First-principles data

| Compound | Symmetry | Functional | Elastic constant (C11) [GPa] | Elastic constant (C12) [GPa] | Elastic constant (C13) [GPa] | Elastic constant (C33) [GPa] | Elastic constant (C44) [GPa] | Elastic constant (C66) [GPa] |
|---|---|---|---|---|---|---|---|---|
| TiRhPd2 | P4/mmm, tetragonal | DFT (r2SCAN) | 308 | 174 | 166 | 310 | 123 | 126 |